Within hybrid DFT (HSE06), Cs2Na4CuAgO4 (Cmmm) is found to have a strong optical absorption onset E_onset at 10 μm⁻¹ of 4.173 eV, a 589 nm reflectivity of 9.460 %, an index of refraction at 589 nm of 1.888, an Im(ñ) at 589 nm of 0.000, an index of refraction at 193 nm of 1.815 and an Im(ñ) at 193 nm of 1.075.